DFT results

Within vdW-DF-cx, WMoIrCo₄Cu (Pm) (remark: doubtful: it includes the strain energy of another functional's geometry) is found to have an energy of mixing from WMoIrCo5 and WMoIrCu5 in the Amm2 structure of 18.58 meV/atom.